- (101) surface of α-cristobalite SiO2 with 4.9 Q³ silanols/nm², band of the Hf-N stretch of NH2 bonded to Hf (mixed with the rock of NH2 bonded to Hf; one mode per cell) at the reacting site after the step O-HfI3* + NH3 → O-HfI2(NH2)* + HI (earlier: HfI4 binds at O-H and loses I as HI), 1.6 nm² surface cell: r2SCAN+rVV10 (remark: not checked against measurements; the product may have lower forms) IR band intensity per simulation cell (electric field along the surface normal) 0.1 km/mol